Compound; Symmetry; Case; Theory; Remark; Result
Pt5AgSi; P4/mmm; (111) top surface, current in that plane and perpendicular to [1-10], single crystal with fully diffuse surfaces; r²SCAN + a Boltzmann size-effect model; "not checked against measurements; its bulk resistivity comes from a calculation that missed its lab check"; "thin-film resistivity at 295 K and 5 nm thickness 22.9 micro-ohm cm; thin-film resistivity at 295 K and 10 nm thickness 19.0 micro-ohm cm; thin-film resistivity at 295 K and 20 nm thickness 16.8 micro-ohm cm"
4H-SiC; -; Co in an interstitial position (Coᵢ), at the global minimum of its migration energy profile; PBEsol; "the supercell may bias an open shell's anisotropy; not checked against measurements"; "lowest eigenvalue of the elastic dipole tensor in charge state 0 (positive for lattice expansion) 10.6 eV; P_2 (q = 0), elastic dipole tensor eigenvalue with P_1 ≤ P_2 ≤ P_3 (positive for expansion) 11.1 eV; largest eigenvalue of the defect force-dipole tensor at charge 0 (positive when the defect expands the lattice) 12.8 eV"
polar orthorhombic HfO₂ (space group 29) with cation-site Lu at 6.25% and compensating O vacancies on 1.56% of the O sublattice; -; at zero stress, one Hf₃₀Lu₂O₆₃ SQS realization, spatially uniform switching, roles of polar and spacer layers exchanged; LDA; "not checked against measurements; the band's highest image may be no saddle; another path to the same state is lower"; activation barrier for ferroelectric switching 141.2 meV per formula unit
gas-phase CH₄ activation by RhCl(CO)₂ through oxidative addition to yield RhH(CH₃)Cl(CO)₂; -; -; r²SCAN-D4//ωB97X-D3(BJ); the same calculation in ωB97M-V missed its lab check on transition metals' reaction enthalpies; 298 K reaction enthalpy 41.3 kJ mol⁻¹
GaP; -; Au replacing Ga (AuGa), μ_tot(q = +1) = 3 μB, μ_tot(q = 0) = 2 μB; DD-r²SCAN; the spin is unsure; "charge-state transition level (+1/0) referenced to the VBM 0.13 eV; charge-state transition level (+1/0) under the CBM 2.23 eV"
W; Im-3m; In solute substituting for W at the screw dislocation with Burgers vector 1/2⟨111⟩, b = 1/2⟨111⟩, ξ ∥ ⟨111⟩, defect repeated periodically every 8.2 Å along the line; r²SCAN on PBEsol geometries; this method missed its lab check; dislocation binding energy E_b (E_b > 0 means attraction) 0.80 eV
amorphous SiO2 with 4.1 OH per nm²; -; "reaction O-H* + O-Ru(EtCp)* → (O)2Ru* + EtCpH (later ligand exchange; following O-H* + Ru(EtCp)(dmpd) → O-Ru(EtCp)* + Hdmpd; the grafted Ru is bonded to one O and one OH of the surface; dmpd = 2,4-dimethylpentadienyl), 1.45 nm² cell"; rev-vdW-DF2//r²SCAN+rVV10; "r2SCAN+rVV10 missed its lab check on barriers; a spin crossing wasn't calculated; may be largely strain; one patch of a glass that a learned potential made"; "E_a 0.83 eV; reverse barrier height with respect to the products in their adsorbed state 0.22 eV; overall energy barrier including desorption (largest rise from any state to a later one) 4.22 eV"
WSi₂; I4/mmm; freestanding 1.14-nm-thick (110)-oriented thin film, 5-atomic-layer-thick film; r2SCAN; not checked against measurements; "energy per atom relative to the bulk crystal at 0 K 0.359 eV/atom; surface excess energy based on nominal area at 0 K 2.43 J m-2"